Computed values

surface step CH3OH* + F* → CH3O* + HF* on the (321) face of molybdenum
functional: rev-vdW-DF2
remark: this method missed its lab check
activation barrier from the separately adsorbed reactants: 0.75 eV

the reaction RuCl2(CO)3* + B* → RuCl(CO)3* + BCl* on Ru(0001)
functional: r2SCAN+rVV10//rev-vdW-DF2
remark: the same calculation in rev-vdW-DF2 missed its lab check
activation barrier from the separately adsorbed reactants: 0.68 eV

the reaction CH2CH(CH)O* + O* → CH2CH(C)O* + OH* on Rh(211)
functional: r2SCAN+rVV10//rev-vdW-DF2
remark: the same calculation in rev-vdW-DF2 missed its lab check; the slab's lower magnetic state isn't used
activation barrier from the separately adsorbed reactants: 1.33 eV

Si3H8(a) + F(a) → SiH3SiH2SiH2(a) + HF(a) on tetragonal WSi2(112) (Si-terminated)
functional: rev-vdW-DF2
remark: this method missed its lab check
activation barrier from the separately adsorbed reactants: 1.91 eV

surface step H2O* + F* → HF* + OH* on an Ir(111) slab carrying 13.6 preadsorbed F atoms per nm², 1.03 nm² cell
functional: RPBE//rev-vdW-DF2
remark: the barrier may be too low, as DFT didn't follow the whole path
activation barrier from the separately adsorbed reactants: 0.64 eV

the reaction Si3H8* + Br* → SiH3SiH2SiH2* + HBr* on Si-terminated ZrSi2(021) (axes c < a < b)
functional: rev-vdW-DF2
remark: this method missed its lab check; a pose with a barely broken bond is lower
activation barrier from the separately adsorbed reactants: 1.79 eV

reaction TiHCl3* + H* → TiCl3* + H2* on Al-terminated Al3Ti(110)
functional: r2SCAN+rVV10//rev-vdW-DF2
remark: the same calculation in rev-vdW-DF2 missed its lab check; the saddle is only one stage's, and another may be higher; DFT didn't follow the whole path
activation barrier from the separately adsorbed reactants: 0.93 eV